Computed values

formula  symmetry  system  method  remark  result  experiment
hcp Re  P63/mmc  at 2 GPa  PET-OMAD-S (machine-learned potential)  without LO-TO splitting  top zone-centre optical mode 152 1/cm  -
IrCu  Pmmn  -  PBE  -  calculated band gap 0.00 eV  -
L10 ZnPt  P4/mmm  -  PBEsol  -  incompressibility 204 GPa  -
Mo3Nb2  R-3m  -  PBE+SOC  -  calculated band gap 0.00 eV  -
Heusler SnNi2Sc  Fm-3m  -  PBEsol  -  average DOS within approximately ±0.2 eV of the Fermi level 0.626 states/eV per atom; mean Fermi velocity ⟨vF⟩ 3.761 10⁵ m/s; GH 57.69 GPa; Young's modulus (Voigt–Reuss–Hill average) 152.7 GPa; C11 190.4 GPa; C12 120.7 GPa  -
rock-salt NaF  Fm-3m  -  PBEsol  -  GH 32.19 GPa; Young's modulus (Voigt–Reuss–Hill average) 79.52 GPa; C11 105.8 GPa; C12 22.10 GPa; C44 26.99 GPa; Voigt-Reuss-Hill Poisson ratio ν_VRH 0.235  shear modulus = 31.4 GPa, Young's modulus = 76 GPa, C11 = 96 GPa (single crystal, 298 K, adiabatic), C12 = 24.3 GPa (NaCl structure, single crystal, 298 K, adiabatic, ultrasonic), C44 = 28 GPa (single crystal), Poisson's ratio = 0.24 (cubic, 293 K, polycrystal average from single-crystal data)
W3Re2  R-3m  -  r2SCAN  without LO-TO splitting  top zone-centre optical mode 185 1/cm  -
HgCd2S2Se  I-4m2  -  PBEsol  -  mass per unit volume 6.016 g cm⁻³; mean NN distance 2.553 Å; lattice parameter a 4.205 Å; unit-cell parameter c 17.75 Å; Hg-site bond length averaged over the 4 nearest neighbours 2.555 Å  -
rock-salt caesium bromide  Fm-3m  -  r2SCAN  -  CBM effective mass 0.39 m₀  -
AlAgTi  I4mm  at the lattice parameters of TiCuAl  PBEsol  -  ρab (phonon-limited, 300 K) 11.71 μΩ·cm; c-axis electron-phonon resistivity at 300 K 13.23 μΩ·cm; electron-phonon coupling strength λ 0.192; electronic MFP λe (T = 300 K) 11.77 nm  -
L12 lanthanum tristannide  -  -  PET-OMAD-S (machine-learned potential)  without LO-TO splitting  top zone-centre optical mode 139 1/cm  -
AlWN2  P3m1  -  r2SCAN  -  formation enthalpy -0.73 eV per atom  -